First-principles data

LaScS₃ (Pnma) by HSE => calculated VBM–CBM gap 2.8 eV
Li₂BC (P6̄m2) by r2SCAN+rVV10 => net magnetization 0.0 μ_B/atom
Cu₃TaPdTe₄ (Cm) by HSE => calculated VBM–CBM gap 0.1 eV
La₂NiPd₅ (P4/mmm) by isotropic Eliashberg theory in PBEsol => superconducting critical temperature Tc from the isotropic Eliashberg equations 0.0 K
Zr₃Sb (I4̄) by PBEsol, from the Fermi surface => average Drude plasma frequency 1.32 eV
Tb4O3Cl6 (P-31m) by r2SCAN+rVV10 => mass density 5.13 g/cm³, ΔE vs. competing phases 37 meV per atom
SrP₂ (P2₁/m) by r2SCAN+rVV10 => formation energy -0.9 eV per atom
BaNiN (P42/mmc) by r²SCAN => mass density 6.27 g/cm³, electronic DOS g(EF) 0.43 per eV per atom
rubidium hexafluorohafnate (P3̄m1) by HSE => static dielectric constant ε0 10
tin thiohypodiphosphate (R3̄) by r2SCAN+rVV10 => calculated Kane energy at the minimum direct band gap 0.40 eV, calculated offset of the absorption edge above Eg 0.42 eV
ThReB₄ (Cmmm) by r²SCAN => net magnetization 0.0 μ_B/atom
KP₂N₃F₂ (P3̄1m) by r²SCAN => net magnetization 0.0 μ_B/atom
magnesium zirconate (R3c) by r²SCAN => net magnetization 0.0 μ_B/atom
RbSrAs (Pnma), temperature: 300 by Boltzmann equation in PET-MAD, on a structure that the potential relaxed and DFT didn't => average lattice thermal conductivity at room temperature from the Boltzmann transport equation with a machine-learned potential 1.38 W m⁻¹ K⁻¹, BTE-calculated κ_latt in the direction of easiest heat flow at room temperature (ML interatomic potential) 1.74 W m⁻¹ K⁻¹, min. principal κL (300 K, BTE, MLIP) 1.07 W m⁻¹ K⁻¹, lattice thermal conductivity anisotropy ratio κ_max/κ_min at room temperature (BTE, machine-learned potential) 1.63, Tr(κL)/3 of the isotope-pure crystal at room temperature from the phonon Boltzmann equation with an ML interatomic potential 1.39 W m⁻¹ K⁻¹, mean relative phonon linewidth at room temperature (BTE, machine-learning potential) 2.0 %
InZrS₃Cl (P2₁/m), start: r²SCAN by G0W0 from r2SCAN => smallest direct quasiparticle gap from G0W0 on top of r2SCAN 2.42 eV, ΔEg (direct minus fundamental, G0W0 from r²SCAN) 0.00 eV
Cs2U2O7 (C2/m), temperature: 300 by Boltzmann equation in PET-OMat, on a structure that the potential relaxed and DFT didn't => ratio of coherences' conductivity κC to total lattice thermal conductivity at room temperature (Boltzmann equation, machine-learned force field) 22 %, four-phonon scattering rate normalized to the total rate for heat-carrying phonons at room temperature (BTE with MLP force constants) 18 %, MFP below which phonons contribute 50% of κ_lat at room temperature (ML potential, BTE) 2.5 nm
MgAg₂Sb (Cmcm) by r²SCAN => formation energy -0.2 eV per atom
Rb₂ZnSnS₄ (I4̄) by r²SCAN => formation energy -1.1 eV per atom
LiLu₂Al (P4/mmm) by r²SCAN => V/N 22 Å^3/atom
LiMnAs (P4/nmm) by r2SCAN+rVV10 => DOS effective mass of electrons mde 5.39 m0, electron effective mass in the lightest direction 1.58 m0, m*e along the heaviest axis 4.54 m0, CB to CB+1 separation ΔE at the CBM k-point 0.00 eV, DOS effective mass md* for holes 2.44 m0, mh* along the lightest direction 0.61 m0
La2Yb2Sb3 (I-4) by PBEsol, at 300 K with vibrations => atomic volume at room temperature with phonon contributions (PBEsol) 29.99 Å^3/atom
defect chalcopyrite zinc thiogallate, temperature: 300, carriers: holes, doping: 19 by derived from HSE06 and from r2SCAN's bands with HSE06's correction to the gap (with spin-orbit coupling) => calculated electronic band gap Eg with SOC included 3.48 eV
YGaC (Cmcm) by r2SCAN+rVV10 => mass density 5.95 g/cm³, atomisation energy per atom 5.50 eV per atom, electronic DOS g(EF) 0.138 per eV per atom
Li₂FeO₃ (Immm) by r2SCAN+U => mass density 3.91 g/cm³, ΔE vs. competing phases 36 meV per atom, electronic DOS g(EF) 0.10 per eV per atom
TlAsS₂ (R3̄m) by HSE => calculated smallest direct band-gap energy Eg,dir 0.82 eV [lab value: TlAsS2 (lorandite, P21/c): band gap = 1.8 eV]
TlAuO₂ (Cmcm) by r²SCAN => conduction-band effective mass 1.35 m0
Na₂AgSbS₃ (P2₁/m) by r²SCAN => formation energy -0.7 eV per atom
KNaAgPS₄ (I4̄), gap: HSE06, wavelength: 1064, thickness: 500 by r2SCAN with independent particles and HSE06's gap, at long wavelengths => long-wavelength refractive index (IPA) 2.10, static birefringence Δn (IPA) 0.081
Sr₂MgUO₆ (P2₁/c) by r²SCAN => net magnetization 0.0 μ_B/atom
LaIn₂I₅ (P2₁/m) by r2SCAN+rVV10 => formation energy -1.1 eV per atom
boron suboxide (R3̄m) by r²SCAN => static dielectric constant ε0 6
Bi2(CN2)3 (R-3c) by r²SCAN => high-frequency dielectric constant 5.17, lowest optical phonon frequency ω_opt(Γ) -20 cm⁻¹, highest Γ-point phonon frequency including LO–TO splitting 2200 cm⁻¹, birefringence in the static limit 1.54